First-principles data

formula  system  method  remark  C_Q(¹⁷O) [MHz]  EFG asymmetry parameter η
reduced-density amorphous InGaZnO$_4$ (ρ = 5.24 g cm⁻³)  O atom (bonded to 1 In and 2 Ga; 3.97 Å from the defect) at an O vacancy holding one H (charge -1; as H on metal; the missing O was bonded to 1 In and 2 Zn; nearest metals Zn at 1.9 Å, In at 2.4 Å, Zn at 2.8 Å, Ga at 3.2 Å and Ga at 3.4 Å)  r2SCAN  such values missed their lab check; a learned potential made the glass; metals trap two of the electrons, and in HSE06 such forms are almost never as stable as charge +1  5.38  0.43